BaRuIrO6 [P312]; r²SCAN; field gradient Vzz (Ir): -23.2 ×10²¹ V/m²; field gradient's asymmetry (Ir): 0.00; quadrupole coupling size (Ir): 459 MHz; highest NQR line (Ir): 229 MHz
Sr3Ir2Sn4 [C2/m], 193Ir Mössbauer effect; r²SCAN; quadrupole splitting (Ir): 1.50 mm/s; field gradient Vzz (Ir): 9.14 ×10²¹ V/m²; field gradient's asymmetry (Ir): 0.63
BaCu2SnSeS3 [P1]; r2SCAN+rVV10; rms displacement along one axis at 298 K (Ba): 0.114 Å; rms displacement along one axis at 298 K (Cu): 0.148 Å; rms displacement along one axis at 298 K (Sn): 0.108 Å; rms displacement along one axis at 298 K (Se): 0.118 Å; rms displacement along one axis at 298 K (S): 0.116 Å
K2NiBr2Cl2 [Fmmm]; r2SCAN+U+rVV10; field gradient Vzz (K): 0.46 ×10²¹ V/m²; field gradient's asymmetry (K): 0.24; quadrupole coupling size (K): 0.667 MHz; highest NQR line (K): 0.336 MHz; field gradient Vzz (Ni): 20.5 ×10²¹ V/m²; field gradient's asymmetry (Ni): 0.15
Sr4RhBr5 [C2/m]; r2SCAN+rVV10 shifted to the HSE06 gap; direct absorption at 589 nm: 12 per μm
VAu [C2/m]; r²SCAN (remark: The state that began with all its spins parallel has moments of quite other sizes, and lies 33 meV per spin above this order in r2SCAN, which is far less than in the model. So its spins don't follow the model, and none of these values can be relied on); Neel temperature: 478 K
Bi2MgO6 [P42/mnm], Cr on Mg's site, in equilibrium with the phases into which the crystal would decompose; r2SCAN with HSE06 band edges (remark: further charges may be stable); formation energy with Fermi level in mid gap: 0.11 eV
Y5Ir2O12 [C2/m], (001) surface plane, terminated by YO2 over 2 O, from the bulk band edges; HSE; surface ionization energy: 5.0 eV